Calculated properties

Within DFT (r2SCAN), trigonal RuLiK2H6 (space group P-3m1) is found to have a weight fraction released as H2 in the first step of 1.31 %.
Within DFT (r2SCAN), tetragonal NiNa2H5 (space group P4/nmm) is found to have a weight fraction released as H2 in the first step of 2.76 %.